First-principles data

clean silver (111) surface, ordered monolayer of the alcohol C4H10O (R-OH → RO* + ½ H2, R = butyl), molecules packed at 5.56 per nm², 2 to a cell; rev-vdW-DF2 (remark: this kind of calculation missed its lab check); ML thickness (top atom of uncoated substrate to top atom of film, leaving out H) 5.9 Å